Computed values

GaAl3PSb3 [R3m], neutral P-on-Al antisite (site 2 of 3), 32-atom cell by r²SCAN -> mean density of states in a window of roughly ±0.4 eV centred on E_F 0.100 states/eV per atom
C₆Nb₄TaTi [P1, No. 1], S_{C} center (next to 3 Nb, 1 Ta and 2 Ti), substitution level 1/18 by BEEF-vdW -> mean density of states in a window of roughly ±0.4 eV centred on E_F 0.347 states/eV per atom
BaSr2Mn2Si4O14 [C2], neutral Mn vacancy (10-fold site), 46-atom cell, from the pure elements by HSE -> defect formation energy 7.99 eV
MgAg2TiS4 [I-4], (100) surface, 14.1 Å film by BEEF-vdW -> EA 5.00 eV
Pt₃Ru₂ [R3̄m, No. 166], (101̄1) facet, 4.7 Å thick film by HSEsol -> work function 5.37 eV
ordered TaW₂.₅Mo₀.₅ [Pbam, No. 55], neutral V_{W} center (site 2 of 3), 32-atom simulation cell, with respect to the elemental phases by rev-vdW-DF2 (remark: doubtful: it includes the strain energy of another functional's geometry) -> defect formation energy 4.76 eV
Ga₃InN₂Sb₂ [Cm, No. 8], (010) facet, 5.7 Å thick film by GGA-PBEsol -> valence band maximum below the vacuum level 4.97 eV
bcc gold, Cr_{Au} center, 3.12% Cr-doped by mBEEF -> mean density of states in a window of roughly ±0.4 eV centred on E_F 0.294 states/eV per atom, spin polarisation in the vicinity of the Fermi level 6.50 %, total magnetization of the cell 4.401 μB, largest local spin magnetic moment μ_spin 3.941 μB
Cr₃Hf [C2/m, No. 12], Sc_{Hf} center (16-fold site), substitution level 1/9 by vdW-DF-C09 (remark: doubtful: it includes the strain energy of another functional's geometry) -> energy of substitution 0.66 eV
Cr₃Ta₄ [Cmmm, No. 65], W_{Ta} center (15-fold site), substitution level 1/16 by HSE -> mean density of states in a window of roughly ±0.4 eV centred on E_F 0.571 states/eV per atom
MnFe8 [I4/mmm] by SOGGA -> mean density of states in a window of roughly ±0.2 eV centred on E_F 1.026 states/eV per atom, spin polarisation in the vicinity of the Fermi level 46.50 %, largest local spin magnetic moment μ_spin 2.084 μB
CaCo2SiP [I4mm], neutral Co-on-Si antisite, 25-atom cell by r²SCAN -> mean outward relaxation of the nearest neighbours around the defect -0.034 Å, largest atomic shift in the host crystal 0.096 Å
Hf3Zr2C4N [R-3m] by rMS-RPBEl -> mean density of states in a window of roughly ±0.4 eV centred on E_F 0.160 states/eV per atom
La₂Pd₅Pt [Pbam, No. 55], neutral La_{Pd} center (site 1 of 3), 32-site supercell by SOGGA -> mean density of states in a window of roughly ±0.4 eV centred on E_F 0.273 states/eV per atom
MnNi₁₄V [P4/mmm, No. 123], neutral Hᵢ center, 32-site supercell by r²SCAN (remark: doubtful) -> mean density of states in a window of roughly ±0.4 eV centred on E_F 0.998 states/eV per atom, spin polarisation in the vicinity of the Fermi level -53.02 %, total magnetization of the cell 19.2 μB, largest local spin magnetic moment μ_spin 3.509 μB
PdRh₅ [P4/mmm, No. 123], (110) facet, 3.8 Å thick film by optPBE-vdW -> mean density of states in a window of roughly ±0.2 eV centred on E_F 2.330 states/eV per atom